Calculated properties

| Crystal | Symmetry | Case | Functional | Remark | Result |
|---|---|---|---|---|---|
| WIrCo2 | - | (010) surface slab, ~9 Å thick ({10-10} of the parent hexagonal lattice), outermost Ir replaced by Ru | r²SCAN | doubtful | WF 4.88 eV |
| Sr2HgP2 | Cmc2_1, No. 36 | point defect Te_P (8-fold site), 1 out of 12 | vdW-DF-cx | doubtful: it includes the strain energy of another functional's geometry | energy of substitution -0.11 eV |
| RbClF(001) slab | I4/mmm, No. 139 | t_film = 9.2 Å | HSE | - | E_surf 0.18 J/m^2 |
| HfZrSnSe6 | - | point defect Ta_Zr in a sheet, 1 out of 4 | r²SCAN | - | WF 5.62 eV |